* amorphous GaZnO_x (Ga/Zn = 1/5), Zn atom (neighbours O at 1.86, 1.93, 1.97 and 2.11 Å; nearest metal Zn at 2.58 Å; 2.84 Å from the defect) at interstitial H (charge +1; as a hydroxyl; nearest metals Zn at 2.4 Å, Ga at 2.5 Å, Zn at 2.6 Å, Zn at 2.6 Å and Zn at 2.8 Å): HSE06 ΔSCF on r2SCAN geometries (remark: not checked against measurements; a learned potential made the glass; includes a lasting rearrangement of the glass; without the cell's charged background, about 0.2 eV higher per unit of positive charge) Zn 2p core-level binding energy shift relative to the Zn average in the defect-free film -0.08 eV
* amorphous InGaO_x (In/Ga = 1/5), interstitial H (charge -1; with two electrons trapped on metals): r2SCAN meta-GGA (remark: not checked against measurements; a learned potential made the glass; with the core hole its sign may differ; some sites may ionize in a larger cell; some sites aren't minima in HSE06; most sites include a lasting rearrangement of the glass; most sites are probably less stable than at charge +1) 1σ spread of the initial-state O 1s core-level shift over 33 defect sites, each averaged over O within 4 Å of the defect excluding hydroxyl O, referenced to the same atoms without the defect 0.09 eV